Relaxed structures from a DFT study of Nb on Si's site at the Si core of the basal 30° Shockley partial in SiC (P63mc)

They can include metastable forms and reference structures, such as a clean host or a free molecule. Learned potentials proposed many of the starting structures, and made any amorphous part.

The defect in the dipole's cell (C448NbSi447, charge +1), relaxed in r2SCAN:
896
Lattice="19.1785 -20.1684 -0.681 18.2296 20.1684 0.7312 0 0 12.3107" pbc="T T T"
Si 11.867 0.265 0.045
Si 20.799 -2.196 0.126
C 15.391 -0.33 0.085
C 17.271 -17.957 0.193
Si 20.836 -17.332 0.197
C 20.892 -5.352 0.241
Si 19.097 -4.729 0.228
C 19.042 -2.833 0.155
C 24.292 -2.832 0.154
Si 15.485 -2.219 0.191
C 15.553 -15.435 0.285
C 20.887 -15.441 0.25
Si 19.114 -14.809 0.261
C 19.141 -12.913 0.291
C 24.501 -12.926 0.316
Si 15.585 -12.288 0.324
Si 20.925 -12.291 0.292
C 15.592 -10.404 0.324
C 20.931 -10.398 0.303
Si 17.368 -9.773 0.302
Si 22.711 -9.766 0.326
C 17.36 -7.879 0.284
C 22.704 -7.862 0.319
Si 15.58 -7.261 0.298
Si 20.914 -7.246 0.284
C 15.56 -5.376 0.27
Si 13.778 -4.756 0.31
Si 24.438 -4.725 0.279
C 13.739 -2.863 0.275
Si 10.248 -2.318 0.336
Nb 26.221 -2.175 0.292
C 13.805 -12.904 0.362
C 10.257 -10.391 0.425
C 26.288 -10.402 0.388
Si 12.036 -9.774 0.374
C 12.032 -7.893 0.355
Si 10.252 -7.285 0.416
Si 26.285 -7.214 0.404
C 10.248 -5.414 0.42
C 26.281 -5.263 0.379
Si 28.071 -9.772 0.456
C 28.067 -7.852 0.485
Si 8.478 -4.784 0.495
C 8.486 -2.906 0.535
C 31.682 -5.355 0.604
Si 29.91 -4.709 0.559
C 29.961 -2.808 0.628
Si 8.666 0.247 0.592
C 3.221 -2.845 0.668
Si 4.999 -2.221 0.651
Si 31.778 -2.193 0.702
C 5.074 -0.327 0.75
C 31.888 -0.298 0.841
Si 3.326 0.313 0.779
Si 35.427 0.322 0.841
Si 30.155 0.346 0.918
C 3.426 2.203 0.875
Si 7.05 2.787 0.939
C 8.847 2.115 0.99
C 30.203 2.241 1.025
Si 33.743 2.846 0.962
C 7.09 4.686 0.997
Si 5.303 5.337 0.966
Si 7.112 7.858 1.043
Si 28.484 2.977 1.14
Si 10.697 5.296 1.123
Si 32.019 5.375 1.068
C 10.69 7.211 1.126
C 28.49 4.828 1.159
Si 26.71 5.423 1.234
C 26.708 7.298 1.227
Si 12.473 7.85 1.207
Si 28.488 7.906 1.169
C 12.467 9.751 1.218
Si 24.926 10.4 1.225
C 24.929 12.281 1.222
C 24.995 2.258 1.307
C 12.496 4.684 1.258
C 23.181 4.754 1.316
Si 16.075 5.35 1.326
Si 21.401 5.375 1.338
C 16.052 7.245 1.284
C 21.383 7.265 1.307
Si 17.828 7.876 1.304
Si 23.153 7.899 1.281
C 17.819 9.765 1.293
C 23.15 9.777 1.264
Si 14.252 10.387 1.264
Si 19.598 10.399 1.292
C 14.258 12.288 1.285
C 19.605 12.292 1.3
Si 12.48 12.917 1.254
Si 17.831 12.914 1.31
Si 23.159 12.909 1.269
C 17.856 14.804 1.342
C 23.175 14.792 1.301
Si 16.088 15.437 1.343
Si 21.412 15.431 1.338
Si 25.051 0.368 1.432
C 14.339 2.19 1.42
C 19.703 2.217 1.422
Si 12.522 2.785 1.353
Si 17.913 2.839 1.423
Si 23.215 2.871 1.364
C 17.864 4.726 1.356
C 16.138 17.333 1.406
Si 17.929 17.964 1.421
C 23.331 -0.297 1.517
Si 19.797 0.323 1.529
C 18.006 19.859 1.498
C 18.054 -0.321 1.571
Si 14.448 0.299 1.598
C 19.932 -17.959 1.722
Si 18.169 -17.328 1.741
C 16.388 -2.846 1.73
C 21.704 -2.824 1.699
Si 18.141 -2.209 1.684
Si 23.456 -2.177 1.704
C 12.66 -0.351 1.693
C 18.216 -15.439 1.794
Si 16.448 -14.805 1.824
Si 21.793 -14.815 1.799
C 21.818 -12.916 1.829
Si 18.251 -12.29 1.835
C 18.259 -10.402 1.84
Si 20.037 -9.769 1.839
C 14.693 -7.881 1.846
C 20.029 -7.872 1.825
Si 18.244 -7.254 1.816
C 18.222 -5.365 1.779
C 23.574 -5.34 1.826
Si 16.436 -4.739 1.791
Si 21.768 -4.722 1.778
Si 12.825 -2.234 1.806
C 16.471 -12.913 1.854
Si 12.924 -12.274 1.912
Si 23.606 -12.296 1.852
C 12.927 -10.398 1.905
C 23.609 -10.396 1.871
Si 14.701 -9.771 1.866
Si 25.393 -9.764 1.918
C 25.387 -7.846 1.928
Si 12.912 -7.266 1.882
Si 23.592 -7.24 1.866
C 12.892 -5.38 1.866
Si 11.112 -4.758 1.943
Si 9.364 -9.774 1.973
C 9.362 -7.899 1.96
Si 7.589 -7.276 2.021
Si 28.98 -7.242 2.045
C 7.598 -5.401 2.044
Si 27.232 -4.697 1.959
C 11.065 -2.832 1.95
C 27.339 -2.799 1.975
C 29.002 -5.342 2.067
Si 5.839 -4.75 2.105
Si 7.665 -2.259 2.117
Si 32.593 -4.726 2.169
C 5.876 -2.856 2.164
C 32.645 -2.828 2.241
Si 2.351 -2.208 2.218
Si 29.122 -2.172 2.203
C 7.826 -0.367 2.195
Si 34.444 -2.202 2.274
C 2.421 -0.313 2.295
Si 0.67 0.319 2.319
Si 6.026 0.287 2.278
Si 27.645 0.547 2.341
C 34.527 -0.306 2.37
Si 32.772 0.331 2.408
C 6.125 2.175 2.446
Si 4.344 2.82 2.431
C 29.281 -0.297 2.461
C 32.847 2.219 2.497
C 4.394 4.714 2.489
Si 9.779 2.727 2.62
Si 31.097 2.863 2.567
C 9.79 4.646 2.626
C 31.125 4.75 2.612
Si 8 5.308 2.561
C 8.008 7.222 2.587
C 27.621 2.363 2.699
Si 29.372 5.421 2.691
C 29.376 7.296 2.7
Si 9.793 7.847 2.655
C 9.788 9.755 2.683
Si 11.575 10.385 2.75
Si 25.854 2.921 2.818
C 25.828 4.79 2.791
Si 13.394 5.328 2.799
Si 24.053 5.399 2.839
C 13.375 7.23 2.762
C 18.721 7.255 2.849
C 24.043 7.282 2.817
Si 15.155 7.864 2.811
Si 20.493 7.885 2.844
Si 25.817 7.905 2.773
C 15.146 9.757 2.808
C 20.486 9.77 2.829
C 25.815 9.777 2.756
Si 16.928 10.393 2.83
Si 22.262 10.403 2.808
C 11.579 12.291 2.778
C 16.935 12.29 2.844
C 22.269 12.29 2.81
Si 15.158 12.912 2.834
Si 20.497 12.915 2.839
C 11.605 2.136 2.895
C 22.353 2.231 2.922
Si 15.236 2.824 2.948
Si 20.57 2.851 2.947
C 15.19 4.713 2.866
C 20.526 4.737 2.889
Si 18.743 5.362 2.887
C 15.185 14.805 2.867
C 20.519 14.801 2.871
Si 18.753 15.435 2.891
C 18.798 17.329 2.949
C 26.06 -0.268 2.962
Si 22.433 0.34 3.042
C 17.035 2.206 2.972
C 15.4 -0.334 3.129
C 20.692 -0.31 3.088
Si 17.143 0.312 3.085
C 19.039 -2.834 3.239
Si 20.796 -2.197 3.217
C 17.272 -17.957 3.271
Si 20.838 -17.333 3.273
C 20.888 -15.442 3.327
Si 19.114 -14.809 3.338
C 15.56 -5.376 3.345
C 20.89 -5.355 3.322
Si 19.096 -4.73 3.308
C 13.739 -2.867 3.331
C 24.459 -2.794 3.251
Si 15.486 -2.222 3.256
Si 26.26 -2.133 3.332
Si 11.789 0.255 3.294
C 15.553 -15.434 3.362
C 13.806 -12.904 3.44
C 19.14 -12.914 3.368
C 24.499 -12.924 3.393
Si 15.585 -12.288 3.4
Si 20.925 -12.291 3.37
C 15.592 -10.404 3.399
C 20.931 -10.399 3.381
Si 17.368 -9.773 3.379
Si 22.712 -9.768 3.404
C 12.033 -7.893 3.432
C 17.36 -7.88 3.36
C 22.703 -7.865 3.399
Si 15.58 -7.262 3.375
Si 20.913 -7.248 3.364
Si 13.779 -4.758 3.383
Si 24.481 -4.702 3.36
C 10.256 -10.389 3.503
C 26.288 -10.404 3.466
Si 12.036 -9.774 3.45
Si 28.073 -9.775 3.534
Si 10.252 -7.286 3.484
Si 26.287 -7.227 3.483
C 10.247 -5.416 3.491
C 26.285 -5.317 3.457
C 28.07 -7.861 3.562
Si 8.476 -4.79 3.584
Si 29.915 -4.71 3.647
C 8.473 -2.917 3.646
Si 10.227 -2.316 3.597
C 31.686 -5.357 3.685
C 3.222 -2.844 3.739
C 29.98 -2.813 3.735
Si 5.001 -2.221 3.72
Si 31.778 -2.189 3.796
C 5.083 -0.326 3.793
Si 3.331 0.312 3.836
Si 8.592 0.262 3.841
C 31.868 -0.294 3.939
Si 35.429 0.322 3.92
C 3.428 2.202 3.95
Si 30.113 0.355 4.012
Si 7.036 2.802 4.024
Si 33.743 2.847 4.04
Si 5.299 5.342 4.044
C 8.812 2.139 4.086
C 30.207 2.24 4.109
C 7.082 4.696 4.077
Si 32.02 5.376 4.145
Si 7.111 7.857 4.121
C 10.216 -0.507 4.159
Si 28.478 2.928 4.225
C 28.486 4.801 4.239
Si 10.699 5.296 4.197
C 10.69 7.211 4.202
Si 28.487 7.908 4.247
C 12.502 4.688 4.33
Si 26.713 5.417 4.313
C 26.709 7.295 4.305
Si 12.474 7.849 4.286
C 12.467 9.75 4.298
C 23.15 9.777 4.341
Si 14.252 10.386 4.342
Si 24.927 10.401 4.302
C 24.93 12.282 4.298
Si 12.481 12.915 4.333
Si 23.16 12.91 4.344
C 24.999 2.255 4.377
Si 12.535 2.796 4.424
Si 23.222 2.868 4.438
C 17.862 4.725 4.434
C 23.182 4.753 4.393
Si 16.074 5.348 4.405
Si 21.403 5.375 4.415
C 16.052 7.245 4.362
C 21.384 7.265 4.384
Si 17.827 7.876 4.381
Si 23.153 7.898 4.358
C 17.819 9.764 4.37
Si 19.598 10.399 4.37
C 14.259 12.287 4.364
C 19.606 12.292 4.378
Si 17.831 12.914 4.388
C 17.857 14.803 4.421
C 23.175 14.792 4.374
Si 16.089 15.436 4.422
Si 21.412 15.432 4.413
Si 25.108 0.366 4.484
C 14.355 2.191 4.492
C 19.7 2.216 4.501
Si 17.91 2.837 4.501
C 16.14 17.332 4.485
Si 17.93 17.964 4.499
C 23.36 -0.292 4.574
Si 19.787 0.323 4.609
C 18.007 19.859 4.577
C 12.845 -0.367 4.749
C 18.035 -0.32 4.652
Si 14.532 0.298 4.66
C 19.935 -17.96 4.799
Si 18.17 -17.329 4.818
C 16.377 -2.843 4.809
C 21.731 -2.821 4.765
Si 18.133 -2.208 4.763
Si 23.501 -2.176 4.756
C 18.216 -15.44 4.872
Si 16.447 -14.805 4.902
Si 21.789 -14.812 4.877
C 16.47 -12.912 4.932
C 21.817 -12.914 4.907
Si 18.251 -12.29 4.912
Si 23.605 -12.297 4.931
C 18.258 -10.402 4.917
C 23.609 -10.398 4.95
Si 14.706 -9.777 4.943
Si 20.036 -9.77 4.917
C 14.704 -7.894 4.923
C 20.027 -7.873 4.903
Si 18.242 -7.254 4.894
Si 23.596 -7.236 4.941
C 12.926 -5.419 4.943
C 18.218 -5.365 4.857
C 23.582 -5.337 4.895
Si 16.431 -4.738 4.87
Si 21.779 -4.719 4.851
C 27.208 -2.738 4.931
Si 12.87 -2.261 4.88
Si 12.924 -12.273 4.989
C 12.928 -10.397 4.982
Si 25.393 -9.766 4.997
C 9.365 -7.891 5.039
C 25.387 -7.853 5.007
Si 12.928 -7.286 4.959
Si 11.152 -4.838 5.017
Si 27.196 -4.669 5.001
C 11.165 -3.009 5.019
Si 9.366 -9.77 5.051
Si 7.588 -7.277 5.1
Si 28.97 -7.233 5.12
C 7.59 -5.405 5.125
C 28.979 -5.325 5.142
Si 5.829 -4.756 5.184
Si 32.595 -4.727 5.247
C 5.844 -2.87 5.244
Si 7.602 -2.251 5.199
Si 29.04 -2.15 5.244
C 32.654 -2.83 5.321
Si 2.358 -2.209 5.296
C 7.614 -0.357 5.296
Si 34.447 -2.201 5.353
C 2.44 -0.313 5.372
C 34.533 -0.306 5.445
Si 0.679 0.318 5.396
Si 5.929 0.303 5.369
C 29.168 -0.264 5.519
Si 32.782 0.333 5.477
C 6.101 2.189 5.526
Si 4.334 2.831 5.511
C 32.851 2.221 5.575
Si 31.1 2.865 5.64
C 4.388 4.721 5.567
Si 8.002 5.309 5.638
Si 9.798 2.74 5.687
C 9.796 4.653 5.703
C 31.127 4.752 5.689
C 8.008 7.222 5.665
Si 9.793 7.846 5.734
C 27.592 2.371 5.772
Si 29.373 5.422 5.759
C 13.374 7.228 5.841
C 29.377 7.297 5.774
Si 25.817 7.907 5.849
C 9.788 9.753 5.762
C 25.816 9.78 5.833
Si 11.572 10.388 5.827
C 10.243 -0.516 5.899
Si 25.838 2.93 5.888
C 15.188 4.713 5.947
C 25.821 4.797 5.869
Si 13.392 5.325 5.881
Si 24.05 5.403 5.916
C 18.721 7.255 5.926
C 24.042 7.285 5.894
Si 15.154 7.864 5.889
Si 20.493 7.886 5.921
C 15.145 9.757 5.887
C 20.487 9.771 5.906
Si 16.927 10.393 5.908
Si 22.263 10.404 5.885
C 11.573 12.297 5.856
C 16.935 12.289 5.922
C 22.27 12.292 5.888
Si 15.159 12.912 5.912
Si 20.498 12.915 5.917
C 15.186 14.804 5.946
C 20.521 14.802 5.949
C 25.949 -0.286 6.032
C 11.636 2.154 5.955
C 22.357 2.23 5.997
Si 15.231 2.823 6.028
Si 20.573 2.85 6.023
C 20.527 4.737 5.966
Si 18.744 5.362 5.964
Si 18.755 15.436 5.969
C 18.802 17.331 6.027
Si 22.449 0.338 6.102
Si 27.593 0.554 6.134
C 17.032 2.207 6.053
C 15.39 -0.33 6.24
C 20.702 -0.311 6.157
Si 11.866 0.265 6.201
Si 17.138 0.313 6.182
C 17.272 -17.956 6.349
C 19.046 -2.834 6.309
C 24.43 -2.801 6.335
Si 15.484 -2.219 6.346
Si 20.808 -2.198 6.282
Si 20.836 -17.332 6.352
C 15.553 -15.434 6.441
C 20.887 -15.442 6.406
Si 19.114 -14.809 6.416
C 19.14 -12.913 6.446
Si 20.925 -12.291 6.448
C 17.36 -7.88 6.439
Si 20.914 -7.246 6.439
C 15.559 -5.376 6.425
C 20.894 -5.354 6.396
Si 19.099 -4.73 6.382
Si 24.472 -4.7 6.435
C 13.737 -2.863 6.429
Si 26.205 -2.135 6.361
C 13.805 -12.904 6.518
C 24.501 -12.927 6.471
Si 15.585 -12.288 6.479
C 15.591 -10.404 6.48
C 20.931 -10.398 6.459
C 26.288 -10.405 6.544
Si 12.036 -9.774 6.529
Si 17.367 -9.773 6.457
Si 22.712 -9.766 6.481
C 12.032 -7.893 6.51
C 22.704 -7.862 6.475
Si 15.579 -7.261 6.453
C 26.28 -5.302 6.526
Si 13.778 -4.756 6.465
Si 10.248 -2.318 6.492
C 10.257 -10.39 6.58
Si 28.072 -9.772 6.611
C 28.067 -7.857 6.64
Si 10.252 -7.285 6.571
Si 26.285 -7.218 6.555
C 10.248 -5.414 6.576
Si 8.478 -4.784 6.65
Si 29.903 -4.702 6.711
C 8.485 -2.906 6.691
Si 8.666 0.247 6.747
C 31.678 -5.352 6.76
C 3.222 -2.845 6.823
C 29.947 -2.803 6.778
Si 5 -2.221 6.807
Si 31.765 -2.192 6.856
C 5.074 -0.327 6.905
Si 3.327 0.313 6.934
C 31.884 -0.297 6.997
Si 35.427 0.322 6.997
C 3.426 2.203 7.03
Si 30.149 0.346 7.068
C 8.847 2.115 7.145
Si 7.05 2.787 7.094
Si 33.743 2.847 7.118
Si 5.303 5.337 7.121
C 30.203 2.242 7.18
C 7.09 4.685 7.153
Si 32.019 5.376 7.223
Si 7.112 7.857 7.199
Si 28.482 2.976 7.291
C 28.49 4.828 7.313
Si 10.697 5.295 7.279
C 10.69 7.211 7.282
Si 28.488 7.907 7.324
C 12.496 4.684 7.414
Si 26.71 5.426 7.387
C 16.052 7.246 7.439
C 26.708 7.299 7.382
Si 12.473 7.851 7.363
Si 23.153 7.899 7.436
C 12.466 9.753 7.375
C 17.819 9.765 7.448
C 23.15 9.777 7.419
Si 14.251 10.388 7.419
Si 19.598 10.399 7.447
Si 24.927 10.401 7.381
C 14.256 12.29 7.441
C 24.929 12.281 7.377
Si 12.477 12.92 7.409
Si 23.16 12.909 7.424
C 24.995 2.257 7.457
Si 12.522 2.785 7.508
Si 23.218 2.871 7.516
C 17.863 4.727 7.511
C 23.18 4.755 7.471
Si 16.075 5.35 7.482
Si 21.401 5.376 7.493
C 21.383 7.266 7.462
Si 17.827 7.876 7.459
C 19.606 12.292 7.455
Si 17.831 12.914 7.466
C 17.857 14.804 7.498
C 23.175 14.792 7.456
Si 16.088 15.437 7.5
Si 21.412 15.431 7.494
Si 25.064 0.363 7.569
C 14.338 2.19 7.576
C 19.702 2.217 7.576
Si 17.912 2.839 7.577
C 16.141 17.333 7.563
Si 17.93 17.964 7.577
C 18.052 -0.321 7.724
C 23.336 -0.294 7.669
Si 19.796 0.324 7.68
C 18.006 19.859 7.654
C 21.721 -2.822 7.843
Si 18.139 -2.209 7.835
Si 23.485 -2.178 7.828
C 12.66 -0.351 7.848
Si 14.447 0.299 7.753
C 19.932 -17.959 7.878
Si 18.169 -17.328 7.896
C 18.216 -15.439 7.95
C 18.221 -5.366 7.933
Si 16.436 -4.74 7.946
Si 21.775 -4.719 7.928
C 16.387 -2.847 7.884
Si 16.448 -14.805 7.979
Si 21.793 -14.816 7.954
C 16.471 -12.913 8.009
C 21.818 -12.916 7.985
Si 18.251 -12.29 7.99
Si 23.606 -12.296 8.007
C 18.259 -10.402 7.995
C 23.609 -10.397 8.026
Si 14.701 -9.771 8.021
Si 20.036 -9.77 7.994
C 14.693 -7.881 8.001
C 20.028 -7.873 7.979
Si 12.912 -7.266 8.037
Si 18.244 -7.254 7.971
Si 23.594 -7.234 8.018
C 12.892 -5.38 8.021
C 23.578 -5.335 7.975
C 27.205 -2.718 7.974
Si 12.824 -2.234 7.961
Si 12.924 -12.274 8.067
C 12.927 -10.398 8.06
Si 9.364 -9.773 8.128
Si 25.392 -9.764 8.073
C 9.362 -7.899 8.116
C 25.386 -7.849 8.082
Si 11.112 -4.758 8.098
Si 27.193 -4.656 8.066
C 11.065 -2.832 8.105
Si 7.589 -7.275 8.176
Si 28.968 -7.227 8.196
C 7.598 -5.401 8.2
C 28.976 -5.316 8.217
Si 5.839 -4.75 8.261
Si 32.589 -4.724 8.322
C 5.876 -2.856 8.319
Si 7.665 -2.259 8.272
Si 29.057 -2.155 8.311
C 32.641 -2.826 8.392
Si 2.352 -2.208 8.373
Si 34.442 -2.201 8.428
C 7.826 -0.367 8.351
Si 6.026 0.287 8.433
C 2.422 -0.313 8.451
C 34.525 -0.306 8.525
Si 0.671 0.319 8.474
Si 27.635 0.557 8.492
C 29.271 -0.291 8.613
Si 32.77 0.331 8.56
C 6.125 2.175 8.601
Si 4.344 2.82 8.587
C 4.394 4.713 8.644
C 32.847 2.22 8.652
Si 31.096 2.864 8.719
Si 8 5.308 8.716
C 8.008 7.222 8.743
Si 9.779 2.727 8.775
C 9.79 4.646 8.782
C 31.125 4.75 8.768
Si 29.371 5.422 8.844
Si 9.793 7.847 8.811
C 9.788 9.755 8.839
C 27.616 2.372 8.854
C 25.827 4.799 8.943
C 13.375 7.231 8.917
C 29.376 7.296 8.855
Si 25.817 7.906 8.928
C 25.815 9.778 8.911
Si 11.571 10.39 8.905
C 11.571 12.3 8.933
Si 25.85 2.933 8.962
C 15.19 4.714 9.021
C 20.524 4.738 9.044
Si 13.394 5.328 8.955
Si 18.742 5.363 9.042
Si 24.052 5.403 8.993
C 18.72 7.256 9.004
C 24.042 7.285 8.972
Si 15.154 7.865 8.967
Si 20.492 7.887 8.999
C 15.145 9.758 8.964
C 20.486 9.771 8.984
Si 16.927 10.394 8.985
Si 22.263 10.404 8.963
C 16.934 12.291 9
C 22.269 12.291 8.966
Si 15.157 12.914 8.989
Si 20.498 12.915 8.995
C 15.183 14.807 9.023
C 20.519 14.801 9.027
Si 18.754 15.436 9.046
C 26.044 -0.236 9.126
C 11.605 2.136 9.051
C 17.035 2.206 9.127
C 22.349 2.235 9.074
Si 15.236 2.824 9.103
Si 20.568 2.853 9.1
C 18.8 17.329 9.105
C 20.688 -0.309 9.238
Si 17.143 0.312 9.239
Si 22.427 0.345 9.182
C 15.4 -0.334 9.284
C 17.271 -17.956 9.426
Si 20.838 -17.333 9.428
C 19.036 -2.834 9.387
C 24.433 -2.786 9.406
Si 15.486 -2.222 9.411
Si 20.791 -2.196 9.353
Si 26.205 -2.097 9.399
Si 11.789 0.255 9.449
C 15.553 -15.434 9.518
C 20.888 -15.442 9.483
Si 19.114 -14.809 9.493
C 19.141 -12.913 9.524
C 24.499 -12.923 9.549
Si 20.925 -12.291 9.525
C 20.931 -10.399 9.536
Si 17.368 -9.773 9.534
C 17.36 -7.88 9.515
Si 15.58 -7.261 9.53
Si 20.913 -7.247 9.517
C 15.56 -5.376 9.5
C 20.89 -5.355 9.473
Si 13.779 -4.758 9.538
Si 19.095 -4.73 9.46
Si 24.471 -4.693 9.508
C 13.739 -2.867 9.486
C 13.806 -12.904 9.595
Si 15.585 -12.288 9.555
C 15.592 -10.404 9.554
C 26.288 -10.402 9.622
Si 12.036 -9.774 9.606
Si 22.711 -9.767 9.558
C 12.033 -7.893 9.588
C 22.702 -7.864 9.551
Si 10.252 -7.286 9.639
Si 26.284 -7.219 9.628
C 10.247 -5.416 9.646
C 26.278 -5.299 9.596
C 10.256 -10.389 9.658
Si 28.072 -9.771 9.688
C 28.067 -7.855 9.716
Si 8.476 -4.79 9.739
C 31.676 -5.351 9.838
Si 29.902 -4.703 9.788
C 8.473 -2.917 9.801
Si 10.227 -2.317 9.752
C 3.222 -2.844 9.895
C 29.949 -2.804 9.858
Si 5.001 -2.221 9.876
Si 31.767 -2.185 9.937
C 5.083 -0.326 9.948
Si 3.331 0.312 9.991
Si 8.592 0.263 9.997
C 31.865 -0.292 10.092
Si 35.428 0.322 10.074
C 3.428 2.202 10.105
Si 30.111 0.357 10.156
C 8.812 2.139 10.241
Si 7.036 2.802 10.179
Si 33.743 2.848 10.195
C 7.082 4.696 10.232
Si 5.299 5.342 10.2
C 10.216 -0.507 10.315
C 30.205 2.241 10.263
Si 32.02 5.376 10.3
Si 7.111 7.859 10.276
Si 28.477 2.934 10.374
C 28.485 4.805 10.395
Si 10.699 5.296 10.353
C 10.69 7.212 10.358
Si 12.473 7.851 10.44
Si 28.487 7.909 10.402
C 24.986 2.288 10.521
C 12.502 4.688 10.485
C 23.177 4.762 10.547
Si 26.712 5.42 10.467
C 16.051 7.245 10.517
C 21.382 7.268 10.539
C 26.709 7.296 10.46
Si 17.827 7.876 10.537
Si 23.152 7.9 10.513
C 12.466 9.753 10.452
C 17.819 9.765 10.526
C 23.15 9.778 10.496
Si 14.251 10.388 10.497
Si 19.598 10.399 10.525
Si 24.927 10.401 10.458
C 14.255 12.29 10.519
C 19.605 12.292 10.533
C 24.93 12.282 10.454
Si 12.476 12.92 10.486
Si 17.831 12.914 10.543
Si 23.16 12.91 10.5
C 23.176 14.792 10.529
Si 25.079 0.415 10.599
C 14.355 2.191 10.648
Si 12.535 2.795 10.58
Si 23.212 2.881 10.589
C 17.862 4.726 10.589
Si 16.073 5.348 10.56
Si 21.399 5.379 10.57
C 17.856 14.804 10.576
Si 16.088 15.437 10.576
Si 21.413 15.432 10.569
C 16.139 17.333 10.638
C 23.346 -0.279 10.723
C 19.7 2.217 10.656
Si 17.91 2.837 10.657
Si 17.929 17.964 10.654
C 18.006 19.859 10.732
C 18.035 -0.32 10.806
Si 14.533 0.298 10.815
Si 19.786 0.323 10.761
C 21.702 -2.818 10.907
Si 18.133 -2.208 10.915
Si 23.453 -2.16 10.874
C 12.845 -0.367 10.905
C 19.935 -17.96 10.955
Si 18.17 -17.329 10.974
C 18.216 -15.44 11.027
Si 21.79 -14.811 11.032
Si 18.242 -7.253 11.049
C 18.218 -5.364 11.012
C 23.574 -5.341 11.043
Si 16.431 -4.738 11.025
Si 21.77 -4.717 11.002
C 16.377 -2.843 10.964
C 27.241 -2.749 10.982
Si 12.87 -2.261 11.035
Si 16.447 -14.805 11.057
C 16.47 -12.912 11.087
C 21.817 -12.913 11.063
Si 12.924 -12.273 11.144
Si 18.251 -12.29 11.068
Si 23.606 -12.295 11.086
C 12.928 -10.397 11.138
C 18.258 -10.402 11.073
C 23.61 -10.394 11.105
Si 14.706 -9.777 11.099
Si 20.036 -9.769 11.072
C 14.704 -7.894 11.079
C 20.027 -7.872 11.058
Si 12.929 -7.286 11.115
Si 23.592 -7.239 11.092
C 12.926 -5.419 11.098
Si 27.197 -4.689 11.132
Si 9.366 -9.77 11.206
Si 25.394 -9.762 11.152
C 9.365 -7.891 11.194
C 25.388 -7.841 11.161
Si 11.152 -4.838 11.172
C 11.165 -3.009 11.175
Si 7.588 -7.277 11.255
Si 28.969 -7.233 11.274
C 7.59 -5.405 11.28
C 28.978 -5.321 11.296
Si 5.829 -4.756 11.339
Si 32.592 -4.726 11.399
C 5.844 -2.87 11.399
Si 7.602 -2.251 11.354
Si 29.083 -2.142 11.398
C 32.646 -2.829 11.467
Si 2.358 -2.208 11.451
Si 34.445 -2.201 11.504
C 7.614 -0.357 11.451
C 2.44 -0.313 11.527
Si 5.929 0.303 11.525
C 34.532 -0.306 11.599
Si 0.678 0.318 11.551
Si 32.782 0.333 11.629
C 29.169 -0.262 11.673
C 6.101 2.189 11.681
C 32.85 2.221 11.729
Si 4.334 2.832 11.667
C 4.388 4.721 11.722
Si 9.798 2.74 11.842
Si 31.1 2.865 11.794
C 31.126 4.751 11.845
Si 8.002 5.309 11.793
C 8.008 7.223 11.82
C 27.591 2.382 11.927
C 9.796 4.653 11.859
Si 29.373 5.423 11.914
C 29.377 7.297 11.93
Si 9.793 7.847 11.888
C 9.787 9.756 11.917
Si 25.833 2.935 12.041
C 25.82 4.799 12.025
Si 13.392 5.325 12.036
C 13.374 7.228 11.995
C 24.041 7.286 12.05
Si 15.154 7.864 12.044
Si 25.817 7.907 12.005
C 15.145 9.758 12.041
C 25.816 9.78 11.989
Si 11.572 10.389 11.982
Si 22.263 10.404 12.041
C 11.572 12.3 12.011
C 22.27 12.292 12.043
C 10.243 -0.515 12.054
C 25.914 -0.203 12.138
C 11.637 2.154 12.11
C 15.188 4.713 12.102
C 20.526 4.738 12.121
Si 18.743 5.362 12.12
Si 24.048 5.405 12.071
C 18.721 7.256 12.082
Si 20.493 7.887 12.077
C 20.487 9.771 12.062
Si 16.927 10.393 12.062
C 16.935 12.29 12.077
Si 15.158 12.913 12.067
Si 20.498 12.916 12.072
C 15.184 14.805 12.1
C 20.521 14.802 12.104
Si 18.754 15.436 12.124
C 17.033 2.207 12.209
C 22.357 2.234 12.153
Si 15.232 2.823 12.184
Si 20.571 2.851 12.179
C 18.802 17.331 12.182
C 20.699 -0.309 12.314
Si 17.139 0.312 12.338
Si 22.441 0.344 12.256
Si 27.6 0.57 12.285
